Simulation summary

According to HSE06 + spin-orbit coupling, CB electrons in monoclinic BLaO6W (P21) has a S (600 K, doping 1e+18 cm⁻³) of -747 μV K⁻¹, a S (600 K, doping 1e+19 cm⁻³) of -549 μV K⁻¹, a S (600 K, doping 1e+20 cm⁻³) of -350 μV K⁻¹ and a S (600 K, doping 1e+21 cm⁻³) of -154 μV K⁻¹.

According to HSE, electrons in DyPdSb (P63mc) has a S (600 K, doping 1e+18 cm⁻³) of -5 μV K⁻¹, a S (600 K, doping 1e+19 cm⁻³) of -7 μV K⁻¹, a S (600 K, doping 1e+20 cm⁻³) of -27 μV K⁻¹ and a S (600 K, doping 1e+21 cm⁻³) of -74 μV K⁻¹.

At the r2SCAN + spin-orbit coupling level, p-type transport in cubic AlCu4 (P213) (remark: The undoped crystal's own electrons and holes change the coefficient by 10 μV/K or more up to 10²¹ per cm³ at 300 K, up to 10²¹ at 600 K and up to 10²¹ at 900 K, and the second set's often at heavier doping and lower temperature too. Those values hang on the overlap, and on giving electrons and holes the same relaxation time. r2SCAN can close a real gap. HSE06 gives these bands no gap) shows a S (600 K, doping 1e+18 cm⁻³) of 4 μV K⁻¹, a S (600 K, doping 1e+19 cm⁻³) of 4 μV K⁻¹, a S (600 K, doping 1e+20 cm⁻³) of 4 μV K⁻¹ and a S (600 K, doping 1e+21 cm⁻³) of 6 μV K⁻¹.

At the HSE06 + spin-orbit coupling level, p-type transport in tetragonal BeCu2S4Si (I-42m) shows a S (600 K, doping 1e+18 cm⁻³) of 655 μV K⁻¹, a S (600 K, doping 1e+19 cm⁻³) of 457 μV K⁻¹, a S (600 K, doping 1e+20 cm⁻³) of 266 μV K⁻¹ and a S (600 K, doping 1e+21 cm⁻³) of 122 μV K⁻¹.

According to HSE06 + spin-orbit coupling, p-type transport in orthorhombic CsF2H4N (Pnma) (remark: The holes are so heavy that they may hop rather than move in bands, which the calculation assumes) has a S (600 K, doping 1e+18 cm⁻³) of 826 μV K⁻¹, a S (600 K, doping 1e+19 cm⁻³) of 628 μV K⁻¹, a S (600 K, doping 1e+20 cm⁻³) of 430 μV K⁻¹ and a S (600 K, doping 1e+21 cm⁻³) of 236 μV K⁻¹.

According to r2SCAN + spin-orbit coupling, holes in BaCa2O3 (P-3m1) has a S (600 K, doping 1e+18 cm⁻³) of 779 μV K⁻¹, a S (600 K, doping 1e+19 cm⁻³) of 581 μV K⁻¹, a S (600 K, doping 1e+20 cm⁻³) of 387 μV K⁻¹ and a S (600 K, doping 1e+21 cm⁻³) of 216 μV K⁻¹.

At the r2SCAN + spin-orbit coupling level, p-type transport in trigonal AlF6InMg (P312) shows a S (600 K, doping 1e+18 cm⁻³) of 723 μV K⁻¹, a S (600 K, doping 1e+19 cm⁻³) of 525 μV K⁻¹, a S (600 K, doping 1e+20 cm⁻³) of 329 μV K⁻¹ and a S (600 K, doping 1e+21 cm⁻³) of 153 μV K⁻¹.

At the HSE06 + spin-orbit coupling level, p-type transport in orthorhombic Nb2O7Sr2 (Cmc21) shows a S (600 K, doping 1e+18 cm⁻³) of 763 μV K⁻¹, a S (600 K, doping 1e+19 cm⁻³) of 564 μV K⁻¹, a S (600 K, doping 1e+20 cm⁻³) of 366 μV K⁻¹ and a S (600 K, doping 1e+21 cm⁻³) of 174 μV K⁻¹.

At the HSE06 + spin-orbit coupling level, electrons in SrZrSi3O9 (P-6c2) shows a S (600 K, doping 1e+18 cm⁻³) of -566 μV K⁻¹, a S (600 K, doping 1e+19 cm⁻³) of -371 μV K⁻¹, a S (600 K, doping 1e+20 cm⁻³) of -198 μV K⁻¹ and a S (600 K, doping 1e+21 cm⁻³) of -118 μV K⁻¹.

At the r2SCAN + spin-orbit coupling level, holes in Cu2HgSnSe4 (Pmn21) (remark: The undoped crystal's own electrons and holes change the coefficient by 10 μV/K or more up to 10¹⁹ per cm³ at 300 K, up to 10²⁰ at 600 K and up to 10²⁰ at 900 K, and the second set's often at heavier doping and lower temperature too. Those values, of which some even have their sign reversed, hang on the gap, and on giving electrons and holes the same relaxation time. r2SCAN can close a real gap) shows a S (600 K, doping 1e+18 cm⁻³) of -63 μV K⁻¹, a S (600 K, doping 1e+19 cm⁻³) of -31 μV K⁻¹, a S (600 K, doping 1e+20 cm⁻³) of 181 μV K⁻¹ and a S (600 K, doping 1e+21 cm⁻³) of 106 μV K⁻¹.

According to r2SCAN + spin-orbit coupling, p-type transport in monoclinic Ga2SSe2 (Cc) has a S (600 K, doping 1e+18 cm⁻³) of 657 μV K⁻¹, a S (600 K, doping 1e+19 cm⁻³) of 460 μV K⁻¹, a S (600 K, doping 1e+20 cm⁻³) of 268 μV K⁻¹ and a S (600 K, doping 1e+21 cm⁻³) of 110 μV K⁻¹.

According to HSE06 + spin-orbit coupling, p-type transport in monoclinic BiSeTe (C2/m) has a S (600 K, doping 1e+18 cm⁻³) of 266 μV K⁻¹, a S (600 K, doping 1e+19 cm⁻³) of 353 μV K⁻¹, a S (600 K, doping 1e+20 cm⁻³) of 190 μV K⁻¹ and a S (600 K, doping 1e+21 cm⁻³) of 71 μV K⁻¹.